Calculated properties

Formula, Case, Method, Remark, Result
a-SiO2 with a surface OH coverage of 4.1 per nm², "reaction MoF6 → MoF5* + F* at a full inhibitor layer of butylphosphonic acid (bound by BuPO3H2 + OH* → PC4H10O3* + H2O; 3.4 per nm²), 1.45 nm² slab cell, gas phase at 10 Pa", transition-state theory on rev-vdW-DF2//r2SCAN+rVV10, "not checked against measurements; an unconfirmed saddle; one patch of a glass that a learned potential made; the product can fall back, so it assumes a further step that takes 1 s; the slab has a lower form; with estimated vibrations", "log10 of the net rate per site in s⁻¹ at 250 °C, ignoring competing reactions -19.1; log10 of the net rate per site in s⁻¹ at 400 °C, ignoring competing reactions -17.6; log10 of the net rate per site in s⁻¹ at 550 °C, ignoring competing reactions -16.6"
bare Ru(0001), "reaction [C6H15O3Si]* + Hf(MeCp)2Me(OMe) → Me* + [C6H15O3Si]Hf(MeCp)2(OMe)* (Hf(MeCp)2Me(OMe) = methoxo(methyl)bis(methylcyclopentadienyl)hafnium) at a full inhibitor layer of trimethoxy(propyl)silane (bound by Si(nPr)(OMe)3 → SiC6H15O3* + ½ H2; 1.9 per nm²), 1.57 nm² cell, gas at 10 Pa", transition-state theory on optB88-vdW//r2SCAN+rVV10, "not checked against measurements; the product can fall back, so it assumes a further step that takes 1 s; with estimated vibrations", "log10 of the net rate per site in s⁻¹ at 150 °C, ignoring competing reactions -17.4; log10 of the net rate per site in s⁻¹ at 250 °C, ignoring competing reactions -16.6; log10 of the net rate per site in s⁻¹ at 350 °C, ignoring competing reactions -16.8"